DFT results

* Mg2Pb, (110) film, about 10 Å thick, with Sn for the outermost Pb: HSE03 computed minimum direct band gap 0.251 eV
* (11-20)-oriented GaAl₄As₄Sb surface (R3m), 6.1 Å film: GGA-PBE (remark: doubtful: the gap is so narrow that the bands may be crossed or inverted) computed minimum direct band gap 0.099 eV
* Zn₂SSe (P6₃mc): PBE+D3 computed minimum direct band gap 1.377 eV
* Cd2SeTe (P3m1), (11-20) surface, 8.9 Å film: GGA-PBE computed minimum direct band gap 1.564 eV
* (11-20)-oriented CdZn₂SSe₂ surface (P3m1), 10.1 Å film: HSE computed minimum direct band gap 2.789 eV
* ferroelectric orthorhombic HfO₂: HSE06@PBE computed minimum direct band gap 6.604 eV; vs expt.: HfO2 (phase not stated): smallest direct gap = 5.9 eV
* In2AlSb3 (I-4m2), (100) surface, 9.1 Å film: rev-vdW-DF2 computed minimum direct band gap 0.754 eV
* PtS₂ (P-3m1), free-standing 2D crystal, 2 layers: GGA-PBEsol computed minimum direct band gap 1.157 eV